DFT results

[r2SCAN] LiScS2 (space group R-3m, no. 166): density = 2.69 g/cm³, cohesive energy = 4.90 eV/atom
[r2SCAN+rVV10] LaMgGa (space group P-62m): density = 5.09 g/cm³, energy above competing phases = -45 meV/atom, cohesive energy = 3.57 eV/atom, states at Fermi level = 0.16 per eV per atom
[r2SCAN] ScCu4Al8H (space group I4/mmm, no. 139), ISPIN = 1: density = 4.47 g/cm³, cohesive energy = 3.85 eV/atom, states at Fermi level = 0.296 per eV per atom
[r2SCAN] Ta3MoC4 (space group Pm-3m): density = 13.04 g/cm³, energy above competing phases = 85 meV/atom, cohesive energy = 7.96 eV/atom, states at Fermi level = 0.40 per eV per atom